Simulation summary

Task: estimate the HSE06 hybrid DFT result for a near-interface Si vacancy in SiO2/Si(110) (1.0 Å into the Si from interface 1, at a site bonded to 1 O + 3 Si) (remark: one site in one model).
Answer: integrated spin density in charge state -2 0.00 Bohr magnetons and shortest distance between neighboring atoms across the vacancy, O-Si, charge state -2 1.66 angstrom

Task: estimate the r2SCAN+rVV10 result for the reaction Cl* + Ge2H6 → H* + GeH2(GeH3)Cl on Cl-terminated Si0.5Ge0.5(100)-(2×1) (one Cl per dimer atom) (supercell area of 1.22 nm²) (remark: one random arrangement of the alloy).
Answer: Ge–Cl separation at the saddle point for the bond that forms 2.64 angstrom, H–Si separation at the saddle point for the bond that forms 1.58 angstrom, dTS(Cl–Si) of the bond cleaved in the reaction 2.36 angstrom, dTS(Ge–H) of the bond cleaved in the reaction 1.95 angstrom, lower bound on the imaginary frequency of the transition state 190 1/cm and ZPE correction to ETS (reference: separated reactants) 0.00 eV

Task: estimate the transition-state theory on RPBE with PBEsol's prefactor result for a Ru self-adatom on Ru(0001) with 25 at.% Ag in the outermost layer (remark: not checked against measurements; the added element's arrangement is assumed; the prefactor is assumed, and may be tenfold off).
Answer: exchange frequency per pathway with a surface atom at 25 °C 5e-17 s⁻¹, exchange frequency per pathway with a surface atom at 100 °C 3.4e-11 s⁻¹, exchange frequency per pathway with a surface atom at 250 °C 0.00015 s⁻¹ and exchange frequency per pathway with a surface atom at 400 °C 0.73 s⁻¹

Q: What does PBE0-D3(BJ) give for gaseous SnMe3(dmp) (dmp: 3-dimethylaminopropyl)?
A: The shortest Sn-C bond length (center to ligand) is 2.150 angstrom, the longest Sn–C coordination distance at the Sn center is 2.164 angstrom, the Sn-N bond length (central atom to ligand) is 3.173 angstrom, the intrinsic atomic orbital (IAO) charge of the central Sn atom is 1.17 e and the net Bader charge on the Sn center is 1.62 e.

Q: What does BEEF-vdW on rev-vdW-DF2 geometries give for an ordered monolayer of the phosphonic acid C6H7O3P (R-PO(OH)2 → RPO3H* + ½ H2, R = phenyl) on bare Mo(110) (3.58 molecules per nm², 1 per cell) (remark: this kind of calculation missed its lab check; such changes were mostly too negative)?
A: The work function shift ΔΦ on coating is -1.77 eV.

Task: estimate the r2SCAN on r2SCAN+rVV10 geometries result for intact adsorbed NbCl5 on amorphous Al2O3 with 7.2 OH per nm² (coverage 0.90 per nm²) (remark: one small patch, and a learned potential made the glass; the surface is metastable, as it has a lower form).
Answer: adsorbate-induced VL shift vs. the surface before adsorption 0.81 eV

Q: What does r2SCAN+rVV10 give for one H2O molecule in Ga2O3 in the amorphous state (at rest in the deepest energy well of a single cell, centered 2.24 Å from the closest atom of the undisturbed matrix, with a closest contact of 1.45 Å between H and O) (remark: a learned potential made the glass; bonds of the glass change; for the intact gas, which may also react with the glass; a lower site may be missing)?
A: The 7th highest harmonic vibrational wavenumber of the guest in the rigid glass is 530 1/cm, the 8th highest harmonic vibrational wavenumber of the guest in the rigid glass is 430 1/cm and the 9th highest harmonic vibrational wavenumber of the guest in the rigid glass is 230 1/cm.

Task: estimate the r2SCAN+rVV10 result for wurtzite ZnO alloyed with Be at 25% of the cation sites ((0001) thin film under -2% biaxial strain, one quasirandom Zn36Be12O48 supercell) (remark: not checked against measurements).
Answer: static dielectric constant perpendicular to c at fixed strain 8.14 and clamped static relative permittivity along the c axis 9.78

Q: What does rev-vdW-DF2 give for the reaction CHCHCCH* → CHCCHC* + H* on Cu(111)?
A: The TS C···H distance (bond cleavage) is 1.80 angstrom, the TS imaginary mode frequency with a frozen slab (absolute value) is 894 1/cm, the net adsorbate charge at the transition state from Bader analysis is -1.07 e and the E_ZPE(TS) − E_ZPE(IS) is -0.17 eV.

Task: estimate the optB88-vdW//rev-vdW-DF2 result for the decomposition AlBr2Cl* → AlBrCl* + Br* over Al-terminated γ-TiAl(110) (remark: this method puts whole depositions too far uphill).
Answer: reaction energy at infinite separation of the adsorbed species 0.08 eV

Q: What does r2SCAN meta-GGA give for the P21/c monoclinic phase of ZrO2 with Si dopants occupying 6.25% of cation sites (epitaxial constraint: polar phase (001), biaxial strain -3%, orientation of lowest energy for this phase, 1 SQS, Zr30Si2O64) (remark: not checked against measurements)?
A: The min(apc, bpc, cpc) is 4.908 angstrom, the bpc (apc ≤ bpc ≤ cpc) is 5.168 angstrom and the longest edge of the pseudocubic cell is 5.441 angstrom.

Task: estimate the PBE0-D3(BJ)//ωB97X-D3(BJ) result for the unimolecular decomposition of HNiPr2(g) to (CH3)2CHNHCH(CH2)CH3(g) and H(g) (parent molecule: diisopropylamine) (remark: not checked against measurements).
Answer: bond dissociation energy (BDE) at 0 K 4.15 eV

Task: estimate the PBE0-D3(BJ) result for the gas-phase reaction PdMe2(tmeda) → PdMe2 + tmeda (tmeda: tetramethylethylenediamine) (remark: not checked against measurements).
Answer: bond dissociation enthalpy at 298 K 167.2 kJ mol⁻¹ and entropy change of the reaction at 298 K and 1 bar 207 J/(mol K)

Q: What does optB88-vdW//rev-vdW-DF2 give for the reaction AlH(CH3)2Br* + TiBr3* → Al(CH3)2Br* + TiHBr3* on Al-terminated Al3Ti(110) (remark: the same calculation in rev-vdW-DF2 missed its lab check; the program warned about an electronic state; the path may rise further; only an estimate, as no saddle converged; further bonds break past the saddle)?
A: The reaction barrier referenced to the separately adsorbed reactants is 0.59 eV.

Q: What does HISS give for Ru_{Zr} in monoclinic ZrO2 [P21/c] (spin-polarized, total moment 2 μB at charge state 0 and 1 μB at charge state -1) (remark: the host also self-traps holes; such values missed their lab check)?
A: The PL FWHM (0 K, hole capture, initial charge -1) is 0.55 eV.

Task: estimate the scalar-relativistic MP2 result for an isolated pair of neutral Ne and La atoms (lowest electronic state found, relative to the separate atoms) (remark: not checked against measurements).
Answer: interatomic potential energy U(r) at r = 1.1 Å 58.67 eV, interatomic potential energy U(r) at r = 1.2 Å 39.97 eV, interatomic potential energy U(r) at r = 1.4 Å 19.56 eV, interatomic potential energy U(r) at r = 1.5 Å 13.55 eV, interatomic potential energy U(r) at r = 1.6 Å 9.346 eV and interatomic potential energy U(r) at r = 1.8 Å 4.448 eV

Q: What does HSE06-D3(BJ)//r2SCAN+rVV10 with a ωB97M-V cluster correction give for the etch step (*NH)(*O)2SiF + HF(g) + NH3(g) → (*NH)(*O)SiF2 + *OH + NH3(g) (HF breaking the Si-O back bond, with NH3 as the proton's relay; NH in place of one of the site's O neighbours) on OH-terminated SiO2(101) (α-cristobalite, single silanols, 4.9 OH nm⁻²) (in-plane cell area of 1.63 nm²) (remark: r2SCAN+rVV10 missed its lab check on barriers; a barrierless path may exist; a better way to the gas may need less; a lower adsorbed state, with the proton already passed, may exist; the saddle may be that of another motion)?
A: The overall energy barrier (largest increase from any state to a subsequent one, including desorption) is 1.54 eV.

Q: What does RPBE//rev-vdW-DF2 give for the reaction cyclo[C(CH2CH3)(SiCl3)CHCHCHCH]* → (EtCp)* + SiCl3* on Ni/Si-terminated NiSi(010) (axes b < a < c) (remark: the barrier may be too low, as DFT didn't follow the whole path)?
A: The forward activation barrier from the adsorbed reactant is 1.98 eV and the transition-state energy referenced to the vapour-phase reactant is 1.55 eV.

Q: What does r2SCAN meta-GGA give for an O atom (bonded to 1 In and 2 Ga; 3.84 Å from the defect) at an O vacancy (charge 0; the missing O was bonded to 2 In and 1 Ga; nearest metals Ga at 1.6 Å, In at 1.7 Å, In at 2.5 Å, In at 3.5 Å and In at 3.5 Å) in InGaZnO4 quenched into the amorphous state at 270 K ps⁻¹ (remark: not checked against measurements; a learned potential made the glass; with the core hole its sign may differ)?
A: The initial-state O 1s core-level binding energy shift relative to the O average in the defect-free film is 0.01 eV and the O 1s binding energy shift in the initial-state approximation, relative to the same atom without the defect is -0.08 eV.

Q: What does PBE0-D3(BJ)//ωB97X-D3(BJ) give for the gas-phase dissociative ionization e⁻ + In(NEtMe)3 → In(NEtMe)2⁺ + NEtMe + 2 e⁻ (remark: not checked against measurements)?
A: The thermodynamic threshold energy at 0 K is 8.17 eV.

Task: estimate the DFT (PBEsol) result for polar orthorhombic (Pca21) Hf0.5Zr0.5O2 with Si on 6.25% of the cation sites (stress-free, one quasi-random Hf15Zr15Si2O64 cell, uniform polarization reversal with the polar and spacer layers swapping roles) (remark: not checked against measurements; another path to the same state is lower).
Answer: ferroelectric switching barrier 43.2 meV per formula unit

Task: estimate the rev-vdW-DF2//r2SCAN+rVV10 result for the reaction SiH2I2(g) → SiH2I* + I* (dissociative adsorption) at two neighbouring rebonded atoms at a step's foot (bare Si and bare Si) on otherwise hydrogen-covered silicon (001)-(2×1) surface with SB steps in the rebonded configuration (surface supercell of 4.73 nm²) (remark: r2SCAN+rVV10 missed its lab check on barriers).
Answer: forward reaction barrier from the adsorbed state 0.09 eV, ETS relative to separated reactants -0.73 eV and reverse barrier 2.13 eV

Task: estimate the r2SCAN+rVV10 result for a substrate-free film of 10 cation layers cut parallel to (11-20) from a wurtzite-type AlN crystal (P63mc) (H2O coverage of 1 per 27 Å² on each side) (remark: not checked against measurements).
Answer: average nearest-neighbour bond length in cation plane 1 counted inwards from the surface (mean of upper and lower faces) 1.815 angstrom, average nearest-neighbour bond length in cation plane 2 counted inwards from the surface (mean of upper and lower faces) 1.870 angstrom, average nearest-neighbour bond length in cation plane 3 counted inwards from the surface (mean of upper and lower faces) 1.894 angstrom, average nearest-neighbour bond length in cation plane 4 counted inwards from the surface (mean of upper and lower faces) 1.887 angstrom and average nearest-neighbour bond length in cation plane 5 counted inwards from the surface (mean of upper and lower faces) 1.888 angstrom

Q: What does ωB97M-V//ωB97X-D3(BJ) give for gaseous GeH3(NMe2) (name: (dimethylamino)germane)?
A: The N 2p character of the vertically ionized orbital is 70 %, the H 1s character of the vertically ionized orbital is 23 % and the rms radius of the hole orbital for vertical ionization is 1.6 angstrom.